DFT results

Al2NP (P3m1) was studied in DFT (r2SCAN), where its length of lattice vector a equals 3.462 Å, its unit-cell parameter c equals 5.757 Å, its crystallographic density Dx equals 2.749 g cm⁻³, its average distance from each atom to its closest neighbor equals 2.022 Å and its separation of the closest pair of atoms equals 1.893 Å.

Within DFT (PBEsol), a substitutional In impurity at the Pd site (In_Pd) (9-fold site) in MgCePd (P-62m) (1-in-9 replacement) is found to have a length of lattice vector a of 7.516 Å, a unit-cell parameter c of 4.098 Å, an average distance from the dopant site to its 9 nearest neighbors of 3.099 Å and a volumetric strain based on volume per atom of 2.333 %.

Within DFT (PBEsol), a substitutional P impurity at the Si site (P_Si) in 3C-SiC (F-43m) (1-in-27 replacement) is found to have a length of lattice vector a of 4.349 Å, an average distance from the dopant site to its 4 nearest neighbors of 1.824 Å and a volumetric strain based on volume per atom of -0.511 %.

Within DFT (PBE), a substitutional Ga impurity at the Si site (Ga_Si) (site 6 of 9) in ordered Ge0.1Si0.9 (Cm) (1-in-27 replacement) is found to have a length of lattice vector a of 12.91 Å, a b-axis length of 3.885 Å, a unit-cell parameter c of 9.524 Å, an average distance from the dopant site to its 4 nearest neighbors of 2.408 Å and a volumetric strain based on volume per atom of 0.532 %.

Within DFT (PBEsol), N substituting for O (6-fold site) in Sr2HfRuO6 (I4/m) (16.7% N) is found to have a length of lattice vector a of 5.609 Å, an average distance from the dopant site to its 2 nearest neighbors of 1.987 Å and a volumetric strain based on volume per atom of 0.666 %.

A substitutional P impurity at the Se site (P_Se) (site 5 of 5) in Pt3SSe5 (Cm) (1-in-15 replacement) was studied in r2SCAN+D3(BJ), where its length of lattice vector a equals 11.96 Å, its b-axis length equals 3.704 Å, its unit-cell parameter c equals 8.177 Å, its average distance from the dopant site to its 3 nearest neighbors equals 2.398 Å and its volumetric strain based on volume per atom equals -3.648 %.

A substitutional Te impurity at the S site (Te_S) (site 3 of 3) in ordered VS1.5Se0.5 (P3m1) (1-in-12 replacement) was studied in PBE+D3(BJ), where its length of lattice vector a equals 3.198 Å, its unit-cell parameter c equals 12.06 Å, its average distance from the dopant site to its 3 nearest neighbors equals 2.670 Å and its volumetric strain based on volume per atom equals 3.626 %.

Within DFT (r2SCAN), NaBiS2 (R-3m) is found to have a length of lattice vector a of 4.044 Å and a unit-cell parameter c of 20.25 Å.

Within DFT (r2SCAN), a substitutional Au impurity at the Ag site (Au_Ag) in α′-Ag3In (1-in-24 replacement) is found to have a length of lattice vector a of 4.186 Å, an average distance from the dopant site to its 12 nearest neighbors of 2.963 Å and a volumetric strain based on volume per atom of 0.050 %.

Within DFT (r2SCAN), a substitutional Te impurity at the As site (Te_As) (site 2 of 7) in ordered In0.75Ga0.25P0.125As0.875 (Pm) (1-in-14 replacement) is found to have a length of lattice vector a of 5.994 Å, a b-axis length of 4.242 Å, a unit-cell parameter c of 17.19 Å, an average distance from the dopant site to its 4 nearest neighbors of 2.888 Å and a volumetric strain based on volume per atom of 2.570 %.

Ti2Ni2GeSi (Pmn21) was studied in DFT (PBEsol), where its length of lattice vector a equals 3.665 Å, its b-axis length equals 6.147 Å, its unit-cell parameter c equals 7.011 Å, its crystallographic density Dx equals 6.599 g cm⁻³, its average distance from each atom to its closest neighbor equals 2.395 Å and its separation of the closest pair of atoms equals 2.296 Å.

ordered Sn0.25Si0.75 (R3) was studied in DFT (PBE), where its length of lattice vector a equals 7.018 Å and its unit-cell parameter c equals 20.06 Å.

ordered In0.75Ga0.25Se0.5S0.5 (P3m1) was studied in PBE+D3(BJ), where its length of lattice vector a equals 3.879 Å and its unit-cell parameter c equals 16.33 Å.

Mg2SnZn3S3Se3 (P31m) was studied in DFT (PBE), where its length of lattice vector a equals 6.963 Å, its unit-cell parameter c equals 7.066 Å, its crystallographic density Dx equals 3.898 g cm⁻³, its average distance from each atom to its closest neighbor equals 2.477 Å and its separation of the closest pair of atoms equals 2.374 Å.

Within DFT (PBEsol), rhombohedral BiFeO3 is found to have a length of lattice vector a of 5.545 Å and a unit-cell parameter c of 13.63 Å. In the lab, it shows a = 5.571, c = 13.872 Å (R3c, ceramic, 298 K, XRD Rietveld refinement).

Within DFT (PBE), a substitutional vanadium impurity at the W site (site 2 of 3) in ordered W0.5Mo0.5N (P3m1) (16.7% V-doped) is found to have a length of lattice vector a of 2.951 Å, a unit-cell parameter c of 18.77 Å, an average distance from the dopant site to its 4 nearest neighbors of 1.887 Å and a volumetric strain based on volume per atom of -0.662 %.

Within DFT (r2SCAN), Mo (Im-3m) is found to have a length of lattice vector a of 3.151 Å, a crystallographic density Dx of 10.18 g cm⁻³, an average distance from each atom to its closest neighbor of 2.729 Å and a separation of the closest pair of atoms of 2.729 Å. As measured, it has a = 3.15 Å (bcc, 298 K) and a density of 10.2 g/cm³ (bcc, 298 K).

A substitutional Hf impurity at the In site (Hf_In) in zinc-blende InSb (1-in-16 replacement) was studied in DFT (r2SCAN), where its length of lattice vector a equals 6.563 Å, its average distance from the dopant site to its 4 nearest neighbors equals 2.807 Å and its volumetric strain based on volume per atom equals 0.205 %.

Within DFT (PBE), ordered In0.5Al0.5P (R3m) is found to have a length of lattice vector a of 4.050 Å and a unit-cell parameter c of 79.57 Å.

ordered ZnS0.5Se0.5 (P-4m2) (at a (001) biaxial strain of +0.5%) was studied in DFT (PBE), where its length of lattice vector a equals 3.974 Å and its unit-cell parameter c equals 5.556 Å.

CuNiS2 (P3m1) was studied in DFT (PBEsol), where its length of lattice vector a equals 3.588 Å and its unit-cell parameter c equals 16.38 Å.

AgTePS (Cc) was studied in DFT (PBEsol), where its length of lattice vector a equals 13.24 Å, its b-axis length equals 4.358 Å, its unit-cell parameter c equals 12.59 Å and its cell angle beta (conventional cell) equals 94.07 °.

MgZrTiO5 (Amm2) was studied in DFT (r2SCAN), where its length of lattice vector a equals 10.23 Å, its b-axis length equals 3.871 Å, its unit-cell parameter c equals 10.06 Å, its crystallographic density Dx equals 4.061 g cm⁻³, its average distance from each atom to its closest neighbor equals 1.962 Å and its mean separation ⟨d⟩ between zirconium and its 6 closest neighbors equals 2.090 Å.

ordered Hf0.5Zr0.5S1.5Se0.5 (Pm) was studied in PBE+D3(BJ), where its length of lattice vector a equals 5.844 Å, its b-axis length equals 3.647 Å and its unit-cell parameter c equals 6.304 Å.